amorphous In-Zn oxide (In:Zn = 1:5), Zn atom (with a share of the trapped electrons; neighbours O at 1.91, 2.02 and 2.07 Å; nearest metal Zn at 2.58 Å; 1.79 Å from the defect) at an O vacancy (charge 0; the missing O was bonded to 1 In and 3 Zn; nearest metals Zn at 1.7 Å, Zn at 1.8 Å, Zn at 2.1 Å, In at 2.2 Å and Zn at 2.9 Å) by LAK ΔSCF on r²SCAN geometries (remark: not checked against measurements; a learned potential made the glass; it may ionize in a larger cell) => core-level Zn 2p binding-energy shift (relative to its element's mean in the defect-free film) -0.39 eV
amorphous InGaZnO4 of low density (5.24 g/cm³), Zn atom (neighbours O at 1.86, 1.87 and 2.04 Å; nearest metal Zn at 3.18 Å; 3.69 Å from the defect) at interstitial H (charge +1; as a hydroxyl; nearest metals Zn at 2.4 Å, Zn at 2.4 Å, In at 2.7 Å, In at 2.7 Å and In at 2.7 Å) by LAK ΔSCF on r²SCAN geometries (remark: not checked against measurements; a learned potential made the glass; without the cell's charged background, about 0.2 eV higher per unit of positive charge) => core-level Zn 2p binding-energy shift (relative to its element's mean in the defect-free film) 0.31 eV
wurtzite zinc oxide, complex of a Cu substitutional on Zn and a Si substitutional on Zn, charge +1, atom: Zn with 4 O at 1.98 to 2.00 Å and 1 Cu at 2.70 Å, 2.7 Å from the defect by HSE06 ΔSCF on r²SCAN geometries (remark: such values missed their lab check, which had only other elements) => core-level Zn 2p binding-energy shift (relative to the perfect crystal) 0.18 eV
a-In–Ga–Zn–O with cation ratio In:Ga:Zn = 4:2:3, Zn atom (neighbours O at 1.92, 1.97 and 2.04 Å; H at 1.74 Å; nearest metal Zn at 3.02 Å; 1.74 Å from the defect) at an O vacancy holding one H (charge -1; as H on metal; the missing O was bonded to 2 In and 2 Zn; nearest metals Zn at 1.8 Å, Zn at 1.9 Å, In at 2.1 Å, In at 2.5 Å and Zn at 3.6 Å) by r²SCAN ΔSCF (remark: not checked against measurements; a learned potential made the glass; it may ionize in a larger cell; metals trap two of the electrons, and in HSE06 such forms are almost never as stable as charge +1; without the cell's charged background, about 0.2 eV higher per unit of positive charge) => core-level Zn 2p binding-energy shift (relative to its element's mean in the defect-free film) 0.17 eV
a-In–Ga–Zn–O with cation ratio In:Ga:Zn = 1:4:1, Zn atom (with a share of the trapped electrons; neighbours O at 1.94, 1.97 and 2.19 Å; nearest metal Ga at 2.37 Å; 2.88 Å from the defect) at interstitial H (charge -1; as a hydroxyl; nearest metals Ga at 2.4 Å, Ga at 2.4 Å, Ga at 2.4 Å, Ga at 2.5 Å and Ga at 2.8 Å) by LAK ΔSCF on r²SCAN geometries (remark: not checked against measurements; a learned potential made the glass; it may ionize in a larger cell; metals trap two of the electrons, and in HSE06 such forms are almost never as stable as charge +1; without the cell's charged background, about 0.2 eV higher per unit of positive charge) => core-level Zn 2p binding-energy shift (relative to its element's mean in the defect-free film) -0.54 eV
a-In–Ga–Zn–O with cation ratio In:Ga:Zn = 1:2:1, Zn atom (neighbours O at 1.86, 1.96, 2.05, 2.21 and 2.31 Å; nearest metal Ga at 2.84 Å), sample 1, generated by quenching, no defect introduced by LAK ΔSCF on r²SCAN geometries (remark: not checked against measurements; a learned potential made the glass) => core-level Zn 2p binding-energy shift (relative to its element's mean in the defect-free film) -0.15 eV
cassiterite (tin dioxide), complex of a Sb substitutional on Sn and a Zn substitutional on Sn, charge -1, atom: Zn with 6 O at 2.07 to 2.18 Å, part of the defect by r²SCAN ΔSCF (remark: such values missed their lab check, which had only other elements) => core-level Zn 2p binding-energy shift (relative to Zn on Sn's site at charge -2) 0.56 eV, initial-state part of the Zn 2p shift (relative to Zn on Sn's site at charge -2) 0.55 eV, final-state (screening) part of the Zn 2p shift (relative to Zn on Sn's site at charge -2) 0.01 eV
a-In–Ga–Zn–O with cation ratio In:Ga:Zn = 1:1:4, Zn atom (neighbours O at 1.93, 1.93 and 2.03 Å; H at 1.66 Å; nearest metal Zn at 2.92 Å; 1.66 Å from the defect) at an O vacancy holding two H (charge 0; as two H on metals; the missing O was bonded to 4 Zn; nearest metals Zn at 1.9 Å, Zn at 2.0 Å, Zn at 2.1 Å, Zn at 2.1 Å and Zn at 3.7 Å) by HSE06 ΔSCF on r²SCAN geometries (remark: not checked against measurements; a learned potential made the glass; includes a lasting rearrangement of the glass) => core-level Zn 2p binding-energy shift (relative to its element's mean in the defect-free film) -0.04 eV
a-In–Ga–Zn–O with cation ratio In:Ga:Zn = 1:1:2, Zn atom (neighbours O at 1.83, 1.91 and 2.20 Å; H at 1.65 Å; nearest metal Ga at 2.74 Å; 1.65 Å from the defect) at an O vacancy holding one H (charge +1; as H on metal; the missing O was bonded to 1 In and 3 Zn; nearest metals Zn at 1.8 Å, In at 2.1 Å, Zn at 2.3 Å, Zn at 2.5 Å and Zn at 3.6 Å) by LAK ΔSCF on r²SCAN geometries (remark: not checked against measurements; a learned potential made the glass; without the cell's charged background, about 0.2 eV higher per unit of positive charge) => core-level Zn 2p binding-energy shift (relative to its element's mean in the defect-free film) 0.32 eV
a-In–Ga–Zn–O with cation ratio In:Ga:Zn = 1:3:2, Zn atom (neighbours O at 1.94, 2.04 and 2.07 Å; H at 1.66 Å; nearest metal Ga at 2.83 Å; 1.66 Å from the defect) at an O vacancy holding one H (charge +1; as H on metal; the missing O was bonded to 1 In, 1 Ga and 1 Zn; nearest metals Zn at 1.8 Å, In at 2.2 Å, Ga at 2.7 Å, Zn at 3.3 Å and Zn at 3.7 Å) by r²SCAN ΔSCF (remark: not checked against measurements; a learned potential made the glass; without the cell's charged background, about 0.2 eV higher per unit of positive charge) => core-level Zn 2p binding-energy shift (relative to its element's mean in the defect-free film) 0.19 eV
amorphous In-Ga-Zn oxide (In:Ga:Zn = 2:1:3), Zn atom (neighbours O at 1.92, 2.09 and 2.13 Å; H at 1.54 Å; nearest metal Zn at 3.04 Å; 1.54 Å from the defect) at an O vacancy holding one H (charge -1; as H on metal; the missing O was bonded to 1 In, 2 Ga and 1 Zn; nearest metals Ga at 1.3 Å, In at 1.7 Å, Zn at 2.7 Å, Ga at 3.1 Å and Zn at 3.3 Å) by HSE06 ΔSCF on r²SCAN geometries (remark: not checked against measurements; a learned potential made the glass; metals trap two of the electrons, and in HSE06 such forms are almost never as stable as charge +1; without the cell's charged background, about 0.2 eV higher per unit of positive charge) => core-level Zn 2p binding-energy shift (relative to its element's mean in the defect-free film) -0.14 eV
a-In–Ga–Zn–O with cation ratio In:Ga:Zn = 3:1:2, Zn atom (neighbours O at 1.90, 1.91 and 2.04 Å; H at 1.68 Å; nearest metal Zn at 2.92 Å; 1.68 Å from the defect) at an O vacancy holding one H (charge -1; as H on metal; the missing O was bonded to 3 In and 1 Zn; nearest metals Zn at 1.7 Å, In at 2.1 Å, In at 2.4 Å, In at 2.5 Å and In at 3.5 Å) by r²SCAN ΔSCF (remark: not checked against measurements; a learned potential made the glass; it may ionize in a larger cell; metals trap two of the electrons, and in HSE06 such forms are almost never as stable as charge +1; without the cell's charged background, about 0.2 eV higher per unit of positive charge) => core-level Zn 2p binding-energy shift (relative to its element's mean in the defect-free film) 0.21 eV